First-principles data

With optB86b-vdW, we obtain for Fe2Pd4CuPt (Cmmm) (remark: doubtful: it includes the strain energy of another functional's geometry) a mixing energy relative to FePd2Cu and FePd2Pt in the I4/mmm structure of 4.683 meV per atom.